DFT results

formula  symmetry  case  functional  near-Fermi-level density of states (DOS, window half-width ≈ 0.4 eV) [states/eV per atom]
LaRh3B2  P6/mmm  neutral La vacancy, 36-atom cell  r²SCAN  0.390